Simulation summary

formula	system	functional	remark	result
Si(111) with 100% of its topmost atoms present as Si–H (one H each)	band of the C-H stretch of CH2 bonded to C and N (the higher in wavenumber of 2 such; 3 modes per cell) at the reacting site after the step Si-H* + Hf(NEtMe)4 → Si-Hf(NEtMe)3* + HNEtMe, A_cell = 1.2 nm²	DFT-PBEsol	not checked against measurements; the product may have lower forms; rough, from few k-points	integrated IR absorption intensity per cell, summed over both in-plane polarisations 27 km/mol
amorphous SiO2 surface with 4.1 OH groups per nm²	band of the Si-O stretch of OH bonded to Si (mixed with the bend of OH bonded to Si; motion of the slab's own bonds; one mode per cell) at the reacting site after the step O-H* + SiH2I2 → O-SiH2I* + HI, A_cell = 1.5 nm²	rev-vdW-DF2	not checked against measurements; one small patch, and a learned potential made the glass; the product may have lower forms	surface-normal component of the infrared intensity per cell 49 km/mol
(0001) surface of β-Si3N4 bearing 6.0 NH2 and 6.0 NH per square nanometer	band of the antisymmetric deformation of CH3 bonded to C (mixed with the antisymmetric deformation of CH3 bonded to N; scissor of CH2 bonded to C and N; 7 modes per cell) at the reacting site after the step N-H* + Hf(NEtMe)4 → N-Hf(NEtMe)3* + HNEtMe, A_cell = 1.5 nm²	rev-vdW-DF2	not checked against measurements; the product may have lower forms	surface-normal component of the infrared intensity per cell 14 km/mol
hydroxylated monoclinic HfO2(-111), with 2.3 terminal OH and 2.3 bridging OH per nm²	band of the O-C stretch of C bonded to Mo and O (the higher in wavenumber of 2 such; one mode per cell) at the reacting site after the step Mo(CO)6 → Mo(CO)5* + CO, 1.3 nm² cell	rev-vdW-DF2	not checked against measurements; the product may have lower forms	surface-normal component of the infrared intensity per cell 480 km/mol
(0001)-oriented α-Al2O3 with a hydroxylated surface (15.3 bridging OH sites/nm²)	band of the bend of CH bonded to two C (mixed with the C-C stretch of CH bonded to two C; bend of OH bonded to two Al and Hf; the 2nd highest in wavenumber of 7 such; one mode per cell) at the reacting site after the step O-H* + Hf(MeCp)2Me(OMe) → O-Hf(MeCp)2(OMe)* + CH4, A_cell = 1.4 nm²	DFT-PBEsol	not checked against measurements; the product may have lower forms; rough, from few k-points	integrated IR absorption intensity per cell, summed over both in-plane polarisations 60 km/mol
otherwise H-terminated Ge(110)	band of the Ge-Si stretch of SiH3 bonded to Ge (one mode per cell) at the reacting site after the step SiH4(g) → SiH3* + H* (at two bonded surface atoms (bare Ge and bare Ge)), A_cell = 1.4 nm²	rev-vdW-DF2	not checked against measurements; the product may have lower forms	surface-normal component of the infrared intensity per cell 0.0 km/mol